Formula, Space group, System, Theory, Specific surface energy [J m-2]
tetragonal SrNi4Sn2, I4/mcm, "(1 0 1) surface, NSP calculation", DFT (PBEsol), 1.3